S vacancy with added 2 F near the interface of amorphous SiO2 on monolayer MoS2, z = 1.5 Å into the MoS2 monolayer, with z = 0 at interface 1 by r2SCAN+rVV10 (remark: one site in one model; the defect moves or rebonds away from this site; includes a wider rearrangement of the stack; not checked against measurements) -> passivation reaction energy (negative if exothermic) exchanging atoms with F2 molecules (Fermi level at mid-gap of monolayer MoS2) -5.91 eV, passivation reaction energy (negative if exothermic) from 2 HF, releasing H2 (Fermi level at mid-gap of monolayer MoS2) -0.28 eV